Calculated properties

1. ZrIn₂I₆ (P2₁/c), gap: HSE06, wavelength: 589, thickness: 500: an independent-particle absorption spectrum with spin-orbit coupling (PBE, with HSE06's shift) calculated height of the onset of absorption above the band gap with spin-orbit coupling 0.16 eV, spread of the onset of absorption between polarisations with spin-orbit coupling 0.07 eV, absorption coefficient at 589 nm with spin-orbit coupling 9.82 per μm, limiting solar efficiency of a film 500 nm thick with spin-orbit coupling 23.0 %, refractive index at 589 nm with spin-orbit coupling 3.77, birefringence at 589 nm with spin-orbit coupling 0.573